1. hydroxylated monoclinic HfO2(-111), with 2.3 terminal OH and 2.3 bridging OH per nm², surface Hf atom (bonded to 6 O, and to I of the adsorbate; 1.6 Å below the adsorbate-free surface's top heavy atom; one of 3 alike) beside intact adsorbed TiI4, coverage 0.76 per nm²: PBEsol ΔSCF on r2SCAN+rVV10 geometries (remark: its lab check passed, but had no case like this; its calibration, in a metal, may not carry over; a bond of the surface opens; less sure for a transition metal in a compound) Hf 4f7/2 core-level binding energy (CLBE, from the surface's pre-adsorption vacuum level, aligned to one measured peak) 21.10 eV